{"formula": "a free-standing (101) film of 10 cation layers cut from polar orthorhombic (Pca21) Hf0.5Zr0.5O2", "case": "polar axis c, Hf and Zr in alternate planes, bare", "xc": "PBEsol on r²SCAN+rVV10 geometries", "remark": "not checked against measurements; it may have no barrier to the lower form; only metastable", "E_vac(P+ face) − E_vac(P− face) [eV]": -2.54}